DFT results

With r²SCAN+U, we obtain for Co2LiO4 (I41/amd, no. 141) a total magnetic moment per atom of 0.0 μ_B/atom.
Calculations on Li2Cr3S6 (C2/m) with DFT (PBE) yield a volume per atom of 17 Å³/atom.